Simulation summary

At the HSE06+D3 level, AgHgGaTe3 [Cc] shows a calculated least direct gap of 0.75 eV, a density of 6.88 g/cm³ and an energy above competing phases of 11 meV/atom.
According to HSE06, MgTeO4 [Cmmm] has a calculated least direct gap of 2.77 eV.
According to HSE06, Lu2CI2 [R-3m] has a calculated least direct gap of 1.77 eV.
At the HSE06 level, Dy3AgGeS7 [P63] (remark: 4f levels left out) shows a calculated least direct gap of 2.92 eV.
According to HSE06, Zn2BiLi3O6 [C2/m] has a calculated least direct gap of 3.38 eV, a density of 6.29 g/cm³ and an energy above competing phases of 28 meV/atom.
At the HSE06 level, Cu3Na3As2 [R-3m] shows a calculated least direct gap of 1.21 eV.
At the HSE06 level, VPb2O2F5 [P-1] shows a calculated least direct gap of 3.95 eV.
According to HSE06, SrGa2Sb2O7 [R32] has a calculated least direct gap of 4.60 eV.
At the HSE06 level, AlOI [Pmmn] shows a calculated least direct gap of 3.12 eV.
At the HSE06 level, CsHTe·H2O [P1] shows a calculated least direct gap of 3.65 eV and a calculated band gap with spin-orbit coupling of 3.49 eV.
According to HSE06, V2Mg2BaO8 [I41/acd] has a calculated least direct gap of 5.27 eV.
At the HSE06 level, GaCuGeSiAs4 [I-4] shows a calculated least direct gap of 1.11 eV.
At the HSE06 level, Na4TiO9P2 [Aem2] shows a calculated least direct gap of 4.66 eV.
At the r2SCAN level, Nb2MgO3N2 [Cmcm] shows a calculated least direct gap of 2.01 eV.
At the HSE06 level, Mn3GeS4 [I4/mmm] shows a calculated least direct gap of 1.04 eV.
According to HSE06, SnNaI3 [Imm2] has a calculated least direct gap of 2.17 eV.
At the HSE06 level, RbInC2O6 [C2/c] shows a calculated least direct gap of 5.76 eV and a density of 3.88 g/cm³.
According to HSE06, Ra2ZnF6 [Fm-3m] has a calculated least direct gap of 7.39 eV.
At the HSE06 level, Pb3O5C [Pnma] shows a calculated least direct gap of 3.34 eV and a calculated band gap with spin-orbit coupling of 3.22 eV.
According to HSE06, Ga2In3Cl7 [R3] has a calculated least direct gap of 3.57 eV.
At the r²SCAN+rVV10 level, ordered HgMo2Te1.5Se2.5 [Pm] shows a calculated least direct gap of 1.13 eV.
At the HSE06 level, K2LiP [Cmcm] shows a calculated least direct gap of 1.87 eV.
At the HSE06 level, NO3Br [P21/m] shows a calculated least direct gap of 4.16 eV.
According to HSE06, KH2ClF6 [P-1] has a calculated least direct gap of 5.69 eV and a density of 2.04 g/cm³.
According to HSE06+D3, double perovskite AgCs2AsCl6 has a calculated least direct gap of 3.25 eV, a density of 3.98 g/cm³ and an energy above competing phases of 8 meV/atom.
At the HSE06 level, Cs2ThI6 [Fm-3m] shows a calculated least direct gap of 3.83 eV.
According to HSE06, Ga2ZnTe4 [I-42m] has a calculated least direct gap of 1.32 eV. Experiment gives Ga2ZnTe4 (defect chalcopyrite, I-4) a band gap of 1.35 eV (298 K, structure uncertain).
At the HSE06 level, SrZrN2 [P4/nmm] shows a calculated least direct gap of 2.31 eV.
According to r2SCAN, Ca4HF7 [Pm] has a calculated least direct gap of 6.26 eV.
According to HSE06, Pb2B2O5 [P-1] has a calculated least direct gap of 4.07 eV.
According to r2SCAN, SnTi2BaO6 [R3m] has a calculated least direct gap of 2.04 eV.
At the HSE06 level, rambergite (MnS) shows a calculated least direct gap of 3.99 eV.